Simulation summary

Task: estimate the OFR2 result for MgCr$_{5}$Se$_{8}$ (space group F$\bar{4}$3m, no. 216).
Answer: spin polarization P close to the Fermi level 99.85 % and maximum local spin moment 3.649 μB